Calculated properties

## CuCl2(001), reaction Cu* + 2 Cl* + 2 SMe2(g) → Cu vacancy + CuCl2(SMe2)2(g) at a top Cu atom (originally bonded to 4 Cl), 1.67 nm² cell
rev-vdW-DF2//r2SCAN+rVV10 results
remark: not checked against measurements; a lower magnetic state may exist; its electronic state is in doubt
overall reaction energy, normalised to the number of atoms removed: 0.87 eV

## monoclinic HfO2 (P21/c), C on O's site next to Sn on Hf's site, charge +1, spin 1/2, on the O site with 3 Hf at a mean 2.08 Å, about C1 symmetry, nucleus: O with 1 C at 1.41 Å and 2 Hf at 2.13 to 2.22 Å, 1.41 Å from the atom with the most spin
DD-PBE0 on HSE06 geometries results
remark: this charge is never the stable one; the sign means little, as η is near 1
nuclear quadrupole coupling constant of ¹⁷O: -7.95 MHz

## polar orthorhombic ZrO$_2$ (space group Pca2_1) with 6.25% of the cations replaced by Nb and 3.12% of the anions replaced by N, all stresses relaxed to zero, one SQS model Zr$_{30}$Nb$_2$O$_{62}$N$_2$, homogeneous (not domain-wall) switching with polar and spacer layers swapped
DFT (LDA) results
remark: not checked against measurements
energy difference between the reversed and initial states at fixed dopant positions: 5.7 meV per formula unit
spontaneous polarisation along c, taken as half the switched charge: 57.6 μC cm⁻²

## (0001)-oriented 4H-SiC in which every outermost silicon atom carries one hydrogen atom, etch step (*C)3Si• + PF5(g) → (*C)3SiF + PF4(g) (the dangling bond taking F from PF5), in-plane cell area of 0.98 nm²
r2SCAN+rVV10 results
remark: on the hexagonally stacked one of this polytype's two terraces
equilibrium length of the product's new Si-F bond: 1.61 Å

## reaction Ni(dmap)2(g) + 2 SiH4(g) → NiSi2(s) + Hdmap(g) + CH3N(CH3)CH2C(CH3)O(g) + 4 H2(g), Hdmap: 1-dimethylamino-2-propanol, dmap: 1-dimethylamino-2-propoxide
ωB97M(2) with measured sublimation enthalpies and rev-vdW-DF2's formation energy of the solid results
remark: the same calculation in ωB97M-V missed its lab check
enthalpy of reaction at 298 K: -0.54 eV

## adsorbate-free Co (0001) facet, Cl atom (bonded to W) of intact adsorbed WCl5, surface coverage 1.19 nm⁻²
r2SCAN ΔSCF on r2SCAN+rVV10 geometries results
remark: not checked against measurements
Cl 2p3/2 BE shift, initial-state part (adsorbate-free surface WF added, reference: Cl bonded to H in gas-phase HCl): -0.71 eV

## amorphous Ga-Zn oxide (Ga:Zn = 2:1), O atom (bonded to 2 Ga and 1 Zn; 2.84 Å from the defect) at an O vacancy holding one H (charge -1; as H on metal; the missing O was bonded to 2 Ga and 1 Zn; nearest metals Ga at 1.7 Å, Zn at 2.0 Å, Ga at 2.5 Å, Zn at 3.0 Å and Ga at 3.1 Å)
DFT-r2SCAN results
remark: such values missed their lab check; a learned potential made the glass; metals trap two of the electrons
electric quadrupole coupling constant C_Q of the O-17 nucleus: 5.62 MHz
η$_Q$: 0.32

## amorphous ternary oxide containing indium and gallium in a mole ratio of 1 to 2, O atom (bonded to 1 In and 2 Ga; 3.11 Å from the defect) at an O vacancy holding two H (charge +2; as one H on metal and a hydroxyl; the missing O was bonded to 2 Ga; nearest metals Ga at 1.8 Å, Ga at 2.0 Å, Ga at 2.7 Å, In at 3.3 Å and In at 3.5 Å)
DFT-r2SCAN results
remark: such values missed their lab check; a learned potential made the glass
electric quadrupole coupling constant C_Q of the O-17 nucleus: 5.28 MHz
η$_Q$: 0.47